DFT results

With r2SCAN+U, we obtain for La₂Cu₂O₅ (space group C2/m) a formation energy per atom of -2.44 eV atom⁻¹.

With r²SCAN, we obtain for Ba₂CdZnO₂Se₂ (space group P3m1) a formation energy per atom of -1.92 eV atom⁻¹.

Calculations on Fr₃Am₂Cl₈ (space group P1̄) with r2SCAN+rVV10 yield a formation energy per atom of -2.39 eV atom⁻¹.

With r2SCAN+rVV10, we obtain for La₆Ge₂SbTe₃ (space group C2/m) a formation energy per atom of -1.58 eV atom⁻¹.

Calculations on NiScIO₆ (space group P3̄1c) with r²SCAN yield a formation energy per atom of -1.41 eV atom⁻¹.

Calculations on BaSr₇Mo₈O₂₄ (space group P2) with r2SCAN+U yield a formation energy per atom of -2.63 eV atom⁻¹.

With r²SCAN, we obtain for WMnFeGa (space group F4̄3m) a formation energy per atom of 0.03 eV atom⁻¹.

With r²SCAN, we obtain for Sc₂Pd₉Te (space group P4/mmm) a formation energy per atom of -0.64 eV atom⁻¹.